Within r²SCANh, KMgP (P2<sub>1</sub>3) is found to have a calculated band gap of 2.01 eV.

Within r²SCANh, AlSiCN (P3m1) is found to have a calculated band gap of 1.52 eV.

Within PBE, Ta3Ru5B2 (P4/mbm) is found to have a calculated band gap of 0.00 eV.

Ba<sub>2</sub>(SeO<sub>3</sub>)(SeO<sub>4</sub>) (P2<sub>1</sub>/c) was studied in r²SCANh, where its calculated band gap equals 5.36 eV.